Simulation summary

Si0.5Ge0.5(100), with OH on each dimer's Si and H on its Ge, on alternate sides of the row versus amorphous HfO2 with 6.7 OH per nm², initial uptake of MoO2Cl2 with no inhibitor, P_prec = 10 Pa
functional: transition-state theory on optB88-vdW//r2SCAN+rVV10 (no better than guessing on published processes)
remark: r2SCAN+rVV10 missed its lab check on sticking probabilities; first steps on ideal surfaces, not a film's selectivity; one patch of a glass that a learned potential made; this approach missed its lab check on selectivity; uptake on hydroxylated SiGe may be too low
log10(r(hydroxylated SiGe)/r(HfO2)) at 250 °C: -1.8
log10(r(hydroxylated SiGe)/r(HfO2)) at 400 °C: -2.5
log10(r(hydroxylated SiGe)/r(HfO2)) at 550 °C: -2.8